1. Mn6SSeTe4 (P3m1, no. 156): PBEsol formation energy 0.03 eV per atom
2. C32H22CuN8O4S4 (P1, no. 1), at 2 GPa: rVV10 net magnetic moment 0.01 μB per atom